First-principles data

WMoS3Se [C2/m], two-dimensional crystal, layer number N = 1
functional: r2SCAN+rVV10
remark: doubtful
valence band maximum below the vacuum level: 5.69 eV

Ca4S3 [R-3m], (10-11) surface, 3.4 Å film
functional: PET-OMat-S (machine-learned potential)
surface formation energy: 0.57 J m-2

Sr4Ca3, (110)-oriented film, approximately 10 Å thick, {110} in cubic notation, with yttrium replacing the outermost calcium
functional: r2SCAN
density of states within about 0.2 eV of the Fermi energy: 1.670 states/eV per atom

BaCaBiBr [R-3m]
functional: optB88-vdW
remark: doubtful: it includes the strain energy of another functional's geometry
enthalpy of formation: -1.60 eV/atom

TiNb4C4 [I4/m], (001) surface plane, d_slab = 6.7 Å
functional: HSE06
WF: 3.43 eV

ScRh2CoC [P4/mmm], iridium substituting for rhodium, 1 in every 12 substituted
functional: PBEsol
density of states within about 0.4 eV of the Fermi energy: 0.413 states/eV per atom

TiIrO4 [I41md]
functional: BLYP
V/N: 11.2 Å³/atom

TaVO5 [P4/n], (100) surface plane, d_slab = 10.2 Å
functional: PBEsol
remark: doubtful: the cell's symmetry or starting geometry may have kept it from a lower structure
valence band maximum below the vacuum level: 7.17 eV